DFT results

With ωB97M-V//ωB97X-D3(BJ), we obtain for the P(SH)⁺ + SH⁻ channel in the electron-impact ion-pair dissociation of gas-phase P(SH)2 (remark: not checked against measurements) a thermochemical threshold at 0 K of 8.70 eV.
With r2SCAN-D4//ωB97X-D3(BJ), we obtain for the gas-phase dissociative ionization e⁻ + BH3(OMe2) → BH3⁺ + Me2O + 2 e⁻ (remark: not checked against measurements) a thermochemical threshold at 0 K of 12.53 eV.
Calculations on the gas-phase dissociative ionization e⁻ + MoO2(NEt2) → MoO2 + NEt2⁺ (rearranged) + 2 e⁻ with ωB97M-V//ωB97X-D3(BJ) (remark: not checked against measurements) yield a thermochemical threshold at 0 K of 8.91 eV.
Calculations on the Y(OH)⁺ + OH⁻ channel in the electron-impact ion-pair dissociation of gas-phase Y(OH)2 with B2GP-PLYP-D3(BJ)//ωB97X-D3(BJ) (remark: not checked against measurements) yield a thermochemical threshold at 0 K of 9.32 eV.
With ωB97M-V//ωB97X-D3(BJ), we obtain for electron-impact ion-pair formation of P⁺ and S⁻ from gas-phase PS (remark: not checked against measurements) a thermochemical threshold at 0 K of 12.73 eV.
With B2GP-PLYP-D3(BJ)//ωB97X-D3(BJ), we obtain for the gas-phase ion-pair formation e⁻ + Ru(C2H4)(CO) → Ru(CO)⁻ + C2H4⁺ + e⁻ (remark: not checked against measurements; a ground state's spin is unsure; spin-contaminated) a thermochemical threshold at 0 K of 10.92 eV.
With PBE0-D3(BJ)//ωB97X-D3(BJ), we obtain for the gas-phase electron-impact dissociative ionization e + ZrOF2 → ZrOF⁺ + F + 2e (remark: not checked against measurements) a thermochemical threshold at 0 K of 13.56 eV.
Calculations on the gas-phase dissociative electron attachment e⁻ + SiF3(dmp) → SiF3⁻ + dmp (dmp: 3-dimethylaminopropyl) with B2GP-PLYP-D3(BJ)//ωB97X-D3(BJ) (remark: not checked against measurements) yield a thermochemical threshold at 0 K of 2.00 eV.